Calculations on the reaction N-H* + Ru(acac)3 → N-Ru(acac)2* + Hacac (Ru(acac)3 = tris(acetylacetonato)ruthenium) on amorphous Si3N4 film surface with NH2 and NH site densities of 4.3 and 4.3 nm⁻², respectively (in-plane cell area 2.33 nm²) with r2SCAN+rVV10 (remark: not checked against measurements; its edge-sharing tetrahedra may be unusually reactive; one patch of a glass that a learned potential made; the slab has a lower form) yield a reaction energy (from the separated reactants to the adsorbed products) of -0.03 eV, a reaction energy (from the separated reactants to the separated products) of 0.85 eV, a reaction energy (from the separated reactants to the separated products, with the surface annealed) of 0.00 eV and a desorption energy of the gaseous product of 0.88 eV. With r2SCAN molecular dynamics, we obtain for one impact of a neutral 8 eV He atom on W(100) without adsorbates (incident at 90° to the surface plane, undeflected path 0.46 and 1.80 Å from W atoms at the top and 1.5 Å below it, respectively, target temperature 0 K, depth increasing inward from the highest host atom) (remark: one trajectory, not a mean) a depth of the projectile (at 0.7 fs) of -3.47 Å, a depth of the projectile (at 4 fs) of -2.82 Å, a depth of the projectile (at 7.3 fs) of -2.17 Å, a depth of the projectile (at 10.7 fs) of -1.52 Å, a depth of the projectile (at 13.7 fs) of -1.14 Å and a depth of the projectile (at 16.4 fs) of -1.26 Å. Calculations on the aqueous cleavage of the Si-F bond of Si(OH)3-F by water (helped by F⁻) (3 further explicit waters, etchant at 1 mol/L, associative path) with LC-ωPBE-D3(BJ)/SMD//B3LYP-D4 (remark: this method missed its lab check) yield a Gibbs energy barrier at 25 °C (largest rise from the reactants or any minimum reached first) of 56.8 kJ/mol and a log10 of the Eyring rate per bond in s⁻¹ (25 °C, 1 mol/L of etchant) of 2.8. With DFT-PBEsol, we obtain for the band of the O-H stretch of weakly hydrogen-bonded OH bonded to Si (one mode per cell) at the reacting site after the step O-H* + SiMe3Cl → O-SiMe3* + HCl on amorphous SiO2 with a surface OH density of 4.1 nm⁻² (1.5 nm² per periodic cell) (remark: not checked against measurements; one small patch, and a learned potential made the glass; the product may have lower forms; rough, from few k-points) an infrared intensity (per cell, summed over both in-plane directions) of 680 km/mol. Calculations on Pt migration by the vacancy mechanism in WSi2 (I4/mmm) (on Si's site, paired with a vacancy of Si) with optB86b-vdW on r2SCAN geometries (remark: not checked against measurements; activation energies built on it missed their lab check) yield a migration barrier (within the (001) plane) of 0.52 eV, a upper bound on the migration barrier (in all three dimensions) of 2.36 eV and a top of the highest hop in which the guest moves (above the lowest guest-vacancy pair) of 0.31 eV. Calculations on the Vac_Si–Vac_Si pair in silicon (charge -1, spin 1/2, about Cs symmetry, nucleus: Si with 4 Si at 2.36 to 2.40 Å, 4.32 Å from the atom with the most spin, mean of 2 alike) with hybrid DFT (HSE06) (remark: the ground state is unsure; may not be the lowest state of this charge; may be spin-contaminated; not the lowest state that a search found) yield a net spin on the atom (in its Voronoi cell) of 0.046 electrons, a net s spin on the atom (in its PAW sphere) of 0.004 electrons, a net p spin on the atom (in its PAW sphere) of 0.011 electrons and a net d spin on the atom (in its PAW sphere) of 0.002 electrons. With hybrid DFT (HSE06), we obtain for the point defect Al_Ge in α-quartz germania (No. 152) (lowest-energy configuration for each charge state) (remark: the supercell may bias an open shell's anisotropy; not checked against measurements) a lowest principal value of the elastic dipole (positive if it expands the crystal) (charge 0) of -1.1 eV, a middle principal value of the elastic dipole (positive if it expands the crystal) (charge 0) of 0.5 eV and a highest principal value of the elastic dipole (positive if it expands the crystal) (charge 0) of 3.2 eV. With DFT (r2SCAN), we obtain for an In atom (bonded to 4 O; to 5 O without the defect; 2.29 Å from the defect) at an O vacancy (charge 0; the missing O was bonded to 2 In and 1 Ga; nearest metals Ga at 1.4 Å, In at 1.7 Å, In at 2.3 Å, Ga at 3.3 Å and Zn at 3.8 Å) in amorphous InGaZnO4 of low density (4.75 g/cm³) (remark: such values missed their lab check, which had only other elements; a learned potential made the glass) a quadrupole coupling C_Q of ¹¹⁵In of -335 MHz and a field-gradient asymmetry η of 0.76. Calculations on an in-layer molybdenum interstitial in freestanding single-layer 2H-MoS2 biaxially stretched by 2% with r2SCAN+rVV10 + spin-orbit coupling (remark: such values missed their lab check) yield a transition level above valence band (+1/0) of 0.10 eV, a transition level below conduction band (+1/0) of 1.19 eV, a transition level relative to the vacuum level (+1/0) of -5.91 eV, a transition level above valence band (0/-1) of 1.69 eV, a transition level below conduction band (0/-1) of -0.40 eV and a transition level relative to the vacuum level (0/-1) of -4.32 eV. With LAK + Boltzmann transport with a constant mean free path, we obtain for Sc3Ni4Si4 (No. 71) (r²SCAN geometry, a < b < c setting) (remark: not checked against measurements) a transverse orbital magnetoresistance Δρ/ρ (averaged over three axes, with field times mean free path at 100 T nm) of 2.5 %, a transverse orbital magnetoresistance Δρ/ρ (averaged over three axes, with field times mean free path at 1000 T nm) of 54 %, a longitudinal orbital magnetoresistance Δρ/ρ (averaged over three axes, with field times mean free path at 100 T nm) of 1.3 % and a longitudinal orbital magnetoresistance Δρ/ρ (averaged over three axes, with field times mean free path at 1000 T nm) of 23 %. Calculations on the coherent twin boundary on (111) in CdTe (F-43m) (a rotation twin, under 2% compressive biaxial strain in the plane) with LDA on r2SCAN geometries yield a step in an electron's potential energy across the fault (going towards the cation face) of -0.004 eV. With rev-vdW-DF2//r2SCAN+rVV10, we obtain for the reaction 1/2 F2(g) → F(surface) on Mo(110), with half a layer of O in threefold hollows (2×1), after adsorbing 3.6 F per nm² (1.12 nm² cell) (remark: r2SCAN+rVV10 missed its lab check) a mean reaction energy (from zero up to this coverage) of -3.79 eV. With scalar-relativistic r2SCAN, we obtain for a neutral S atom interacting with a neutral Ba atom in vacuum (lowest state found, V(r)/(Z_1Z_2e²/4πε_0r)) (remark: not checked against measurements) a screening function (1.2 Å apart) of 0.00722, a screening function (1.3 Å apart) of 0.00519, a screening function (1.4 Å apart) of 0.00368, a screening function (1.5 Å apart) of 0.00252, a screening function (1.6 Å apart) of 0.00165 and a screening function (1.8 Å apart) of 0.000458. Calculations on the aqueous cleavage of the Si-Si bond of Si(OH)3-SiH3 (a cluster model of silicon) by OH⁻ (2 further explicit waters, etchant at 1 mol/L, associative path) with LC-ωPBE-D3(BJ)/SMD//B3LYP-D4 (remark: this method missed its lab check) yield a Gibbs energy of the product complex relative to the separated reactants (25 °C) of -111.4 kJ/mol. Calculations on gas-phase ligand exchange between HfI4 and SiH2Cl2 to form HfClI3 and SiH2ClI with ωB97X-D3(BJ) yield a reaction entropy at 298 K and 1 bar of 24.2 J/(mol K) and a zero-point contribution to the reaction enthalpy of -0.6 kJ/mol. With binary-encounter-Bethe (BEB) theory on Hartree-Fock orbitals with an ωB97M-V threshold, we obtain for gaseous AsH2(OiPr) (name: isopropoxyarsine) (remark: not checked against measurements) a peak total electron-impact ionization cross section of 13.5 Å² and an electron energy at the peak of the ionization cross section of 74 eV. With HSE06 on r2SCAN+rVV10 geometries, we obtain for vacancy-compensated Ga-doped Zn0.67Mg0.33O in the layered hexagonal phase, kept flat, with 12.5% Ga and 6.25% vacancies per cation site (stress-free, Zn23Mg16Ga6O48 SQS supercell, one configuration) (remark: this method missed its lab check) a calculated band gap (counting any defect levels) of 2.96 eV. Calculations on the point defect Ti_Al in B3 aluminum phosphide with DFT (r2SCAN) (remark: the spin is unsure) yield a unpaired electrons (charge +1) of 0.0, a unpaired electrons (charge 0) of 1, a unpaired electrons (charge -1) of 2, a local moment on the Ti atom (charge 0, in its PAW sphere) of 0.84 μB and a local moment on the Ti atom (charge -1, in its PAW sphere) of 1.40 μB. With DFT (r2SCAN), we obtain for an O atom (bonded to 2 In and 2 Zn; 2.81 Å from the defect) at an O vacancy holding two H (charge 0; as two H on metals; the missing O was bonded to 3 In and 1 Zn; nearest metals In at 1.9 Å, In at 2.5 Å, In at 2.5 Å, Zn at 2.6 Å and In at 3.6 Å) in amorphous phase of In-Ga-Zn-O with 5:1:3 cation stoichiometry (remark: such values missed their lab check; a learned potential made the glass) a quadrupole coupling C_Q of ¹⁷O of 2.03 MHz and a field-gradient asymmetry η of 0.88. Calculations on gaseous PbI3 (name: lead triiodide) with ωB97M-V//ωB97X-D3(BJ) (remark: not checked against measurements) yield a vertical ionization energy of 8.53 eV, an adiabatic ionization energy (the cation is rearranged) of 7.75 eV and an adiabatic electron affinity of 4.32 eV. With r2SCAN+rVV10, we obtain for the reaction Mg(C5H5)2(g) + H* → MgC5H5* + C5H6(g) (exchange with a surface group; the molecule's C atom bonds to the surface group's H atom, and the rest of the molecule stays on the surface) at a surface P atom on GaP(001)-2×2:H (each dimer carrying one hydrogen atom, supercell area 1.18 nm²) a C-H distance at the transition state (a bond that the reaction forms) of 1.39 Å, a Mg-C distance at the transition state (a bond that the reaction breaks, shortest of 5) of 2.34 Å, a Mg-C distance at the transition state (a bond that the reaction breaks, longest of 5) of 2.88 Å, a P-H distance at the transition state (a bond that the reaction breaks) of 1.80 Å and a lower bound on the transition state's imaginary frequency of 893 cm-1. Calculations on the electron-induced heterolytic cleavage ICN → CN⁻ + I⁺ in the gas phase (parent molecule: cyanogen iodide) with PBE0-D3(BJ)//ωB97X-D3(BJ) (remark: not checked against measurements) yield a thermochemical threshold energy at 0 K of 9.96 eV. Calculations on an adlayer of SiH on Ru(10-15) (1.35 nm² cell) with RPBE//rev-vdW-DF2 yield a mean formation energy per adsorbate (0.7 per nm², against SiH4(g) and H2(g)) of -2.06 eV, a mean formation energy per adsorbate (5.9 per nm², against SiH4(g) and H2(g)) of -1.85 eV, a mean formation energy per adsorbate (8.9 per nm², against SiH4(g) and H2(g)) of -1.58 eV, a mean formation energy per adsorbate (10.3 per nm², against SiH4(g) and H2(g)) of -1.52 eV, a mean formation energy per adsorbate (11.8 per nm², against SiH4(g) and H2(g)) of -1.47 eV and a mean formation energy per adsorbate (13.3 per nm², against SiH4(g) and H2(g)) of -1.27 eV. With LC-ωPBE-D3(BJ)/SMD//B3LYP-D4, we obtain for the Si-Si cleavage reaction between F⁻(aq) and the SiF3-SiH3 cluster model of silicon (3 extra explicit H2O, [etchant] = 1 M, associative pathway) (remark: this method missed its lab check; no saddle was found, so a constrained structure stands in for it; in ωB97M-V/SMD it lies below a neighboring minimum, so is no barrier from that side) a Gibbs energy of the first transition state relative to the separated reactants (Si-F forms, 25 °C) of 34.4 kJ/mol. With LDA on r2SCAN+rVV10 geometries, we obtain for a freestanding (110)-oriented film of TiO2 in the α-PbO2 structure (Pbcn, 3 cation layers thick) (orientation given in the axes of a 4.5 × 5.5 × 4.9 Å cell, both faces clean) (remark: not checked against measurements) a surface energy (mean of both faces) of 1.15 J/m² and a magnitude of the difference between its faces' vacuum levels of 0.00 eV. With a collision-limit estimate on r2SCAN-D4//PBE0-D3(BJ), we obtain for the gas-phase reaction Zn(iPr-amd)2 → Zn(iPr-amd) + iPr-amd (iPr-amd: N,N'-diisopropylacetamidinato) (remark: not checked against measurements) a log10 of an upper bound on the high-pressure rate constant in s⁻¹ (200 °C) of -17.9, a log10 of an upper bound on the high-pressure rate constant in s⁻¹ (300 °C) of -11.0 and a log10 of an upper bound on the high-pressure rate constant in s⁻¹ (400 °C) of -6.1. Calculations on a T-phase (P42/nmc) HfO2 (101) film with 3 layers of metal ions and vacuum on both sides (hkl in the 3.6 × 3.6 × 5.2 Å cell setting, 4 H2O/45 Å² adsorbed on each face) with r2SCAN+rVV10 (remark: this method missed its lab check; it may have no barrier to the lower form; only metastable) yield a surface energy (mean of both faces, relative to the crystal and free H2O at 0 K) of -0.29 J/m² and an energy change from the bare film (per H2O taken up, negative if favorable) of -1.281 eV. Calculations on gaseous [ZnHCl]2 with PBE0-D3(BJ) yield a Zn-H distance (centre to ligand) of 1.520 Å, a Zn-Cl distance (centre to ligand) of 2.306 Å, an intrinsic atomic orbital charge on the central Zn of 1.19 e, a Bader charge on the central Zn of 0.93 e and a distance between the two central atoms of 3.212 Å. Calculations on an In atom (bonded to 6 O at 2.10 to 2.37 Å) in amorphous In-Ga mixed oxide with a molar In-to-Ga ratio of 1:1 (non-defective cell, melt-quench realization 3) with HSE06 on r2SCAN geometries (remark: such values missed their lab check, which had only other elements; a learned potential made the glass) yield a quadrupole coupling C_Q of ¹¹⁵In of 199 MHz. With DFT (r2SCAN), we obtain for B trapped at a vacancy of Ti in TiC (Fm-3m) (B next to 4 C, host C displaced off the lattice sites) (remark: rough, from a coarse k-mesh) a relaxation volume of -1.1 Å³. Calculations on the reaction Si2H6(g) + H* → Si2H5* + H2(g) (exchange with a surface group; the molecule's Si atom gives one of its own H atoms to the leaving group, and takes the surface's) at a surface Ge atom on H-covered Ge(111) (1.25 nm² cell) with rev-vdW-DF2//r2SCAN+rVV10 (remark: not checked against measurements) yield an activation barrier (from the adsorbed state) of 2.03 eV, a transition-state energy (relative to the separated reactants) of 1.82 eV, a reverse barrier (from the adsorbed products) of 2.33 eV and an overall barrier (largest rise from any state to a later one, desorption included) of 2.03 eV. With PBEsol on r2SCAN+rVV10 geometries, we obtain for a substrate-free (010) film of beta-Ga2O3 (C2/m) made up of 10 cationic layers (hkl in the 12.2 × 3.0 × 5.8 Å cell setting, 7 H2O/69 Å² adsorbed on each face) (remark: the same calculation in r2SCAN+rVV10 missed its lab check) a surface energy (mean of both faces, relative to the crystal and free H2O at 0 K) of -0.57 J/m² and an energy change from the bare film (per H2O taken up, negative if favorable) of -1.190 eV.